DFT results

* Ca4ZnTa3N8 in R-3m: r2SCAN interband ε2 (0.5 eV) 3.4, interband ε2 (0.75 eV) 0.74, interband ε2 (1 eV) 0.32, interband ε2 (1.25 eV) 0.94, interband ε2 (1.5 eV) 1.3, interband ε2 (2 eV) 1.7
* EuGdH4 in P4/mmm: r2SCAN magnetisation 2.12 T, spin polarisation at Fermi level 54 %
* rhombohedral ZrNI in #166: r²SCAN+rVV10 electron mass (in the ab plane) 0.56 m_e, electron mass (along c) 28 m_e
* monoclinic Y2Mo4Si3C3 in #15: r2SCAN energy of formation -0.4 eV/atom
* orthorhombic K3Al2Sb3 in #63: r²SCAN+rVV10 volume 34 Å³/atom
* rhombohedral RbGaI2 in #166: r²SCAN+rVV10 electron mass (in the ab plane) 0.36 m_e, electron mass (along c) 1.9 m_e
* monoclinic Li4SnGeO6 in #5: r²SCAN shifted to the HSE06 gap onset of direct absorption at 1 per μm 5.85 eV, computed onset above band gap 0.26 eV, onset of direct absorption at 10 per μm 6.31 eV, direct absorption at 589 nm 0.00 per μm, efficiency of an ideal solar cell 0.5 μm thick by direct absorption 0.0 %
* monoclinic Na3Ag3CuF8 in #12: HSE06 computed band gap 3.5 eV
* monoclinic TlBSe4 in #15: r²SCAN+rVV10 mean electron mass 0.63 m_e
* Ca2Zn6Sn3 in P-62m: r2SCAN (remark: metallic, and in good metals electrons carry most of the heat) bulk over shear modulus 2.16, longitudinal sound speed 3.87 km/s, transverse sound speed 2.07 km/s, mean sound speed 2.31 km/s, Debye temperature 247 K, minimum lattice thermal conductivity 0.57 W/(m K)
* orthorhombic La2Cu2Zn in #65: r2SCAN nearest neighbours (Cu–Cu) 2.47 Å, nearest neighbours (Cu–Zn) 2.92 Å, nearest neighbours (La–Cu) 3.04 Å
* Cu2AuSiSe4 in I-42m: r2SCAN mean Bader charge (Cu) 0.47 e, mean Bader charge (Au) 0.08 e, mean Bader charge (Si) 2.06 e, mean Bader charge (Se) -0.77 e